Simulation summary

Compound	Symmetry	Method	Remark	Theoretical VBM–CBM gap [eV]
CuSiSO$_{2}$	Pmc2$_{1}$	HSE06+D3(BJ)	doubtful	0.61